Computed values

| Crystal | Symmetry | Case | Functional | E<sub>vac</sub> − E<sub>VBM</sub> [eV] |
|---|---|---|---|---|
| tetragonal Al<sub>3</sub>CuP<sub>2</sub>Se<sub>2</sub> | P-4m2, tetragonal | (001) face | DFT (r2SCAN) | 6.09 |
| rhombohedral Bi<sub>2</sub>Sn<sub>3</sub>Te<sub>6</sub> | R-3m, rhombohedral | (0001) face | r2SCAN+rVV10 | 4.84 |
| orthorhombic Ag<sub>2</sub>CdS<sub>4</sub>Si | Pmn2<sub>1</sub>, orthorhombic | (010) face | r2SCAN+rVV10 | 5.69 |
| SrSiTeO6 | P312 | (2-1-12) surface | DFT (r2SCAN) | 6.54 |